DFT results

* Y4S3O4 in Amm2, at 3 GPa: HSE06 d_max from Y to its first coordination shell 2.276 Å, volume change -2.779 %
* YScN2 in C2/m, -3% uniaxial strain along [010]: r2SCAN d_max from Y to its first coordination shell 2.433 Å, mean ε_trans 0.600 %
* Y3SiN in Cmcm, -1% biaxial strain in the (001) plane: r2SCAN d_max from Y to its first coordination shell 2.446 Å, (001) out-of-plane strain 0.624 %
* yttrium sulfide Y2S3 in Fddd, +2% biaxial strain parallel to (001): r2SCAN d_max from Y to its first coordination shell 2.836 Å, (001) out-of-plane strain -1.092 %